Computed values

Task: estimate the PET-OMAD-S (machine-learned potential) result for Ga2Al2SbAs3 (P-4m2).
Answer: cell volume per atom 24.3 Å3/atom